Computed values

## isolated system of one neutral scandium atom and one neutral lead atom, lowest electronic state found, positive when Pb carries the partial positive charge
scalar-relativistic r2SCAN results
dipole moment (0.7 Å apart): -2.62 D
dipole moment (0.8 Å apart): -2.62 D
dipole moment (0.9 Å apart): -2.84 D
dipole moment (1 Å apart): -3.48 D
dipole moment (1.1 Å apart): -4.20 D
dipole moment (1.2 Å apart): -6.75 D

## bare (110) face of tungsten, reaction HfCp2Me2 → Hf(C5H5)2Me* + Me* (HfCp2Me2 = bis(cyclopentadienyl)dimethylhafnium) at a full inhibitor layer of butanal (bound by butanal → C4H7O* + ½ H2; 4.0 per nm²), less one molecule per cell,, 1.48 nm² supercell, gas pressure 10 Pa
transition-state theory on r2SCAN+rVV10 results
remark: not checked against measurements; a higher saddle may lie on the way; from a constrained structure, not a true saddle; other bonds change too; the inhibitors move aside, over an unknown barrier; the top may be a constrained point on the way into the layer; with estimated vibrations
Arrhenius activation energy of the reaction from the adsorbed state (250 °C): 0.58 eV
log10 of the prefactor of the reaction from the adsorbed state in s⁻¹ (250 °C): 12.1
log10 of the rate constant of the reaction from the adsorbed state in s⁻¹ (250 °C): 6.4
log10 of the reverse rate constant in s⁻¹ (250 °C): -4.1
log10 of the reaction probability per collision (250 °C): -3.4

## amorphous SiO$_2$ with an areal OH density of 4.1 groups/nm², reaction O-H* + O-Hf(OH)3* → (O)2Hf(OH)2* + H2O (condensation; following O-H* + HfCl4 → O-HfCl3* + HCl and then O-HfCl3* + H2O → O-HfCl2(OH)* + HCl and then O-HfCl2(OH)* + H2O → O-HfCl(OH)2* + HCl and then O-HfCl(OH)2* + H2O → O-Hf(OH)3* + HCl; the grafted Hf is bonded to one O and one OH of the surface), surface supercell of 1.45 nm²
r2SCAN+rVV10 results
remark: not checked against measurements; may be largely strain; one patch of a glass that a learned potential made
reaction energy (to the separated products): 0.50 eV
reaction energy (to the adsorbed products, before desorption): -0.06 eV
desorption energy of the gaseous product: 0.57 eV

## polar orthorhombic (Pca21) HfO2 with Be on 6.25% of the cation sites and compensating vacancies on 3.12% of the O sites, stress-free, one quasi-random Hf30Be2O62 cell, uniform polarization reversal with the polar and spacer layers swapping roles
DFT-PBEsol results
remark: the same calculation in r2SCAN+rVV10 missed its lab check; another path to the same state is lower; real films switch at far lower fields
intrinsic coercive field from the path's steepest slope (forward): 18.4 MV/cm
intrinsic coercive field from the path's steepest slope (backward): 14.0 MV/cm